Computed values

## monoclinic Cs₂Er₂NpS₆ in C2/m, #12
r2SCAN+rVV10 results
Bader partial charge averaged over Cs sites: 0.82 e
Bader partial charge averaged over Er sites: 1.97 e
Bader partial charge averaged over Np sites: 2.05 e
Bader partial charge averaged over S sites: -1.27 e

## YRhPtSi2 in I-4m2
r2SCAN meta-GGA results
Bader volume averaged over Y sites: 14.6 Å³
Bader volume averaged over Rh sites: 18.3 Å³
Bader volume averaged over Pt sites: 21.6 Å³
Bader volume averaged over Si sites: 13.9 Å³